ωB97X-D3(BJ) predicts that gaseous c-C5F10 (name: decafluorocyclopentane) has an energy of zero-point vibrations of 1.686 eV. ωB97X-D3(BJ) gives gaseous S(NH2)2⁺ (doublet, cation of: diamidosulfur) an energy of zero-point vibrations of 1.444 eV, a smallest harmonic wavenumber of 99 cm-1 and a highest vibrational frequency in the harmonic approximation of 3660 cm-1. ωB97X-D3(BJ) gives gaseous CH2F⁻ (singlet, anion of: fluoromethyl radical) an energy of zero-point vibrations of 0.632 eV. ωB97X-D3(BJ) gives gaseous NbO(OMe)2 (name: dimethoxooxoniobium) an energy of zero-point vibrations of 2.354 eV. ωB97X-D3(BJ) predicts that gaseous GaH2(NH3) (name: amminedihydridogallium) has an energy of zero-point vibrations of 1.383 eV, a smallest harmonic wavenumber of 116 cm-1 and a highest vibrational frequency in the harmonic approximation of 3631 cm-1. ωB97X-D3(BJ) predicts that gaseous Rh(SiH3)(CO)2 (name: dicarbonyl(silyl)rhodium) has an energy of zero-point vibrations of 1.130 eV. ωB97X-D3(BJ) predicts that gaseous TaCl5(PH3)⁺ (doublet, in loosely held pieces, cation of: pentachloro(phosphine)tantalum) (remark: DFT may falsely share the charge between the ion's pieces) has an energy of zero-point vibrations of 0.918 eV. ωB97X-D3(BJ) gives gaseous GeH3I⁻ (doublet, anion of: iodogermane) an energy of zero-point vibrations of 0.557 eV, a smallest harmonic wavenumber of 97 cm-1 and a highest vibrational frequency in the harmonic approximation of 2024 cm-1.